Calculated properties

Crystal & Space group & System & Functional & BEEF-vdW-computed energy of adsorption for CO [eV] \\
\hline
B$_{3}$W$_{4}$ (001) & C2/m & - & BEEF-vdW, on RPBE's structures & -1.93 \\
C$_{2}$TaZr$_{2}$ (0001) & P3m1 & slab: large & BEEF-vdW, on RPBE's structures & -2.78 \\